{"formula": "TiSnS4", "sg": "Imma", "xc": "PET-OMAD-S (machine-learned potential)", "cell volume per atom [Å^3/atom]": 21.1}
{"formula": "BaNbO3", "sg": "P63/mmc", "xc": "SevenNet-l3i5 (machine-learned potential)", "bulk modulus K [GPa]": 112}